Computed values

AgInBi(100) slab (Immm), 4.2 Å thick film; DFT (PBEsol); work function: 4.6 eV
Cu3Au-type PtCu3, substitutional yttrium impurity at the platinum site, 1 of 8 replaced; HSE06 hybrid DFT; density of states within about 0.4 eV of the Fermi energy: 0.254 states/eV per atom
MgZnSn (Cmc21), Li substituting for Zn, 1 in 8; HSE06 hybrid DFT; density of states within about 0.4 eV of the Fermi energy: 0.200 states/eV per atom
YPd2Sb (P63/mmc); DFT (PBEsol); B_0: 121 GPa